Mo2Se3Te (Pm) by r2SCAN+D3(BJ) → density of states within about 0.4 eV of the Fermi energy 0.253 states/eV per atom
Mo2NbSiC4 (#156) by OFR2 → density of states within about 0.4 eV of the Fermi energy 0.485 states/eV per atom
In3Zr5 (#193), neutral Vac_Zr (8-fold site), 32-atom cell by PBEsol → density of states within about 0.4 eV of the Fermi energy 1.121 states/eV per atom
V2NbHfC4 (#160) by r2SCAN → density of states within about 0.4 eV of the Fermi energy 0.391 states/eV per atom
Mg6Ba2Ge3 (#157), neutral N_i, 33-atom cell by r2SCAN+rVV10 → density of states within about 0.4 eV of the Fermi energy 0.340 states/eV per atom
SrIrBN (P4/nmm), O substituting for N, 1 in 8 by HSE06 → density of states within about 0.4 eV of the Fermi energy 0.253 states/eV per atom
TiCo2Al5 (I4/mmm), Ru substituting for Co, 1 in 8 by LDA → density of states within about 0.4 eV of the Fermi energy 0.525 states/eV per atom
CuLa3 (#62) by PBEsol → density of states within about 0.4 eV of the Fermi energy 1.289 states/eV per atom
BiInMg2 (#123), Sb_Bi, 1 in 8 by LDA → density of states within about 0.4 eV of the Fermi energy 0.397 states/eV per atom
BiPd3 (#51) by HSE06 → density of states within about 0.4 eV of the Fermi energy 0.357 states/eV per atom
Pt2VSe4Te2 (#12), S_Te, 1 in 6 by HSE06+D3(BJ) → density of states within about 0.4 eV of the Fermi energy 0.146 states/eV per atom, spin polarization around the Fermi energy 16.01 %, net magnetic moment of the simulation cell (spin only) 3.847 μ_B, largest on-site spin moment 1.856 μ_B
Sr2NiH5 (I4mm), neutral Sr vacancy, 32-atom cell by AM05 → density of states within about 0.4 eV of the Fermi energy 0.203 states/eV per atom
Al3Zn5La2 (#115), neutral Vac_La, 40-atom cell by PBEsol → density of states within about 0.4 eV of the Fermi energy 0.456 states/eV per atom
Al3CuNiPt (#156), Ag_Cu, 1 in 6 by r2SCAN → density of states within about 0.4 eV of the Fermi energy 0.260 states/eV per atom
AgBa2 (#157), neutral Vac_Ag (site 1 of 2), 27-atom cell by PBEsol → density of states within about 0.4 eV of the Fermi energy 1.159 states/eV per atom
CaPb3 (Pm-3m) by LAK (remark: doubtful) → density of states within about 0.4 eV of the Fermi energy 0.520 states/eV per atom
Sr2Pt3AgGe4 (C222) by HSE06 → density of states within about 0.4 eV of the Fermi energy 0.356 states/eV per atom
ordered HfGa0.5Al1.5 (#166), neutral Al_Hf, 24-atom cell by WC → density of states within about 0.4 eV of the Fermi energy 0.388 states/eV per atom
Ga12ZrSc3 (#123), neutral Vac_Sc (site 1 of 2), 32-atom cell by r2SCAN → density of states within about 0.4 eV of the Fermi energy 0.371 states/eV per atom
NiCuLaGe2 (#67) by LDA → density of states within about 0.4 eV of the Fermi energy 0.459 states/eV per atom
GaRh2CaSi (#129) by HISS → density of states within about 0.4 eV of the Fermi energy 0.259 states/eV per atom
NiIrNbMg (#216), Ru_Ir, 1 in 8 by PBEsol → density of states within about 0.4 eV of the Fermi energy 0.851 states/eV per atom
Pt2PdAu9 (P4/mmm) by r2SCAN+D3(BJ)+SOC → density of states within about 0.4 eV of the Fermi energy 0.418 states/eV per atom
In5AgLa (#123), neutral Vac_In (11-fold site), 28-atom cell by vdW-DF-cx → density of states within about 0.4 eV of the Fermi energy 0.468 states/eV per atom
Ag2SnAsSe4 (P1), neutral Ag vacancy (site 1 of 2), 32-atom cell by N12 (remark: doubtful: the cells may differ in a second way, such as a distortion that only some of them made, so their differences needn't come from the stated change) → density of states within about 0.4 eV of the Fermi energy 0.315 states/eV per atom
MoTaN (#129) by r2SCAN → density of states within about 0.4 eV of the Fermi energy 0.266 states/eV per atom
RhFe4Cr (#216) by PBEsol (remark: doubtful) → density of states within about 0.4 eV of the Fermi energy 0.968 states/eV per atom, spin polarization around the Fermi energy 10.72 %, largest on-site spin moment 2.175 μ_B
Nb5Te4 (I4/m) by rev-vdW-DF2 → density of states within about 0.4 eV of the Fermi energy 0.650 states/eV per atom
TiMo5N6 (I4/mmm) by LDA → density of states within about 0.4 eV of the Fermi energy 0.348 states/eV per atom
In5ZnTe8 (#5) by BEEF-vdW → density of states within about 0.4 eV of the Fermi energy 0.415 states/eV per atom
RuVTi (#107), W_Ti, 1 in 9 by optB88-vdW → density of states within about 0.4 eV of the Fermi energy 0.596 states/eV per atom
BiNb5 (#12) by HSE06 → density of states within about 0.4 eV of the Fermi energy 0.584 states/eV per atom